Computed values

## hcp Mg
PBE+D3 results
ρλ figure of merit for c-axis transport: 8.998 10⁻¹⁶ Ω m²

## NbSiC (space group P4/nmm, no. 129)
r²SCAN results
ρλ figure of merit for c-axis transport: 3.936 10⁻¹⁶ Ω m²

## LaRuSi3 (space group I4mm)
r²SCAN results
ρλ figure of merit for c-axis transport: 12.48 10⁻¹⁶ Ω m²

## Ag2Cd (space group R-3m, no. 166), using the Ag2In cell parameters
r²SCAN results
ρλ figure of merit for c-axis transport: 9.556 10⁻¹⁶ Ω m²